Calculated properties

low-density amorphous InGaZnO4 (5.53 g/cm³), Ga atom (bonded to 4 O; 3.74 Å from the defect) at an O vacancy (charge +2; the missing O was bonded to 1 Ga and 2 Zn; nearest metals Zn at 2.2 Å, Ga at 2.3 Å, Zn at 2.5 Å, Zn at 3.1 Å and Ga at 3.7 Å)
functional: r²SCAN
remark: such values missed their lab check; a learned potential made the glass
quadrupole coupling C_Q of ⁷¹Ga: 10.4 MHz
field-gradient asymmetry η: 0.39